{"compound": "cyclo-CH2CHCHCHCHCH_ads at the Ru(10-11) surface", "method": "rev-vdW-DF2", "shortest interfacial C–Ru bond, adsorbate C to surface Ru [Å]": 2.13, "longest C–C bond in the adsorbed species [Å]": 1.51}
{"compound": "hexafluoroacetylacetone (enol) adsorbed on bare RuAl(110)", "system": "coverage 1.00 per nm², intact", "method": "rev-vdW-DF2", "closest bonding distance of adsorbate C to surface Ru [Å]": 2.10}
{"compound": "CO on the Ru/Si-terminated CsCl-type RuSi(110) surface", "method": "rev-vdW-DF2", "shortest interfacial C–Ru bond, adsorbate C to surface Ru [Å]": 1.89, "length of the C–O bond in the adsorbed state [Å]": 1.16}